Simulation summary

Compound  Space group  Method  Computed bandgap [eV]
NiSiP2  P-4m2, no. 115  r²SCAN  0.00